Computed values

| compound | symmetry | case | theory | average binding energy Eb of Li in the voids of the host lattice [eV/atom] | mean lithium intercalation potential [V] | relative volume change on filling with lithium [%] | lithium uptake in atoms per formula unit | energy of the Li-filled structure relative to competing phases [meV atom⁻¹] |
|---|---|---|---|---|---|---|---|---|
| Cr3O8 | P21/c | element: Li | r2SCAN+U | 4.89 | 4.89 | -9.1 | 1 | -13 |
| NiNbO4 | C2/m | element: Li | r2SCAN+U | 3.97 | 3.97 | 4.8 | 0.5 | 66 |